DFT results

Task: estimate the r2SCAN ΔSCF on r2SCAN+rVV10 geometries result for a surface Ir atom (bonded to 9 Ir, and to N of the adsorbate; 0.2 Å above the adsorbate-free surface's top heavy atom) beside reacted Co(CO)3(NO) (split into C2CoNO3 (on Ir) and CO (on Ir)) on bare Ir(111) (coverage 0.98 per nm²) (remark: its lab check passed, but had no case like this; other products may be lower).
Answer: Ir 4f7/2 core-level binding energy relative to EF (calibrated against one experimental peak) 60.86 eV, Ir 4f7/2 CLS relative to the substrate component 0.06 eV, initial-state contribution to the Ir 4f7/2 core-level shift relative to the substrate peak -0.09 eV and final-state contribution to the Ir 4f7/2 core-level shift relative to the substrate peak 0.15 eV